1. orthorhombic LiY(CN2)2 [Pbcn, No. 60]: r2SCAN+rVV10 energy of formation -0.90 eV/atom